We ran LAK on Zr2PdAg3In2 (P-4m2) and found that its density of states within about 0.2 eV of the Fermi energy is 0.249 states/eV per atom.

When Nb₂VAu₉ (P3̄m1, trigonal) is calculated with MACE-MPA-0 (machine-learned potential) (remark: without LO-TO splitting), the highest phonon wavenumber at q = 0 (without LO–TO splitting) is 144 cm-1.

When Zr₄W (I4/m, tetragonal) (with the lattice vectors of Ti₄W) is calculated with DFT-PBEsol (remark: without LO-TO splitting), the highest phonon wavenumber at q = 0 (without LO–TO splitting) is 244 cm-1.

When Ti6Nb2CN (Fm-3m) is calculated with hybrid DFT (HSE06), the calculated VBM–CBM gap is 0.0 eV.

When Cu₂ZnCl₄ (I4̄2m, tetragonal) is calculated with hybrid DFT (HSE06), the calculated Eg (direct) is 3.135 eV and the hole eff. mass (directional harmonic avg.) is 1.699 m_e.

When TaHfS₃Se (P3m1, trigonal) (with the lattice vectors of VHfS₃Se) is calculated with r²SCAN+rVV10, the density of states within about 0.2 eV of the Fermi energy is 0.389 states/eV per atom.

When Zn₂Al₃GaO₈ (R3̄m, rhombohedral) is calculated with DFT-PBEsol, the calculated VBM–CBM gap is 3.6 eV.

We ran MS2 on K₂GaH₅ (P4/mmm, tetragonal) and found that its calculated VBM–CBM gap is 1.7 eV.

We ran hybrid DFT (HSE06) on Si₆GeC₅ (P31m, trigonal) and found that its volume per atom is 12 Å³/atom.

We ran hybrid DFT (HSE06) on PdCuZn (I4mm, tetragonal) (remark: doubtful: it relaxed to a cell whose proportions differ from the given one's by over 8%) and found that its E_f is -0.4 eV per atom.

When zinc-blende HgSe ((110)-plane biaxial strain: -1%) is calculated with Stillinger-Weber (force field), the lowest zone-centre optic mode frequency (negative when imaginary) is 217.6 cm-1.

We ran hybrid DFT (HSE06) on B₃N₂P (Imm2, orthorhombic) and found that its calculated Eg (direct) is 1.677 eV.

When CsLiZn₂P₂ (P3̄m1, trigonal) is calculated with DFT-PBEsol (remark: doubtful), the εs is 18.

We ran DFT-PBEsol on NaIr₂ (Fd3̄m, cubic) and found that its unscreened plasma energy averaged over polarisation directions is 3.913 eV, its directionally averaged resistivity–mean free path product is 11.22 10⁻¹⁶ Ω m² and its Poisson's ratio (Voigt–Reuss–Hill average) is 0.418.

We ran SCAN on CsLaTi₂O₆ (C2/m, monoclinic) (remark: doubtful) and found that its electron effective mass m* is 2.25 m_e.

When CaSrSeTe (R3m, rhombohedral) is calculated with DFT-PBEsol, the calculated VBM–CBM gap is 1.5 eV.